compound	symmetry	functional	result
BiLu3O6	R-3	r2SCAN	K0 150 GPa
BaZn2As2O8	P2_1/c	r2SCAN	mass density 4.36 g/cm3; energy above the convex hull of competing phases -26 meV atom⁻¹; cohesive energy 4.46 eV per atom